DFT results

With PBEsol, we obtain for Ca2O6SnTi (No. 25) (remark: without LO-TO splitting) a highest Γ-point phonon frequency of 793 cm⁻¹.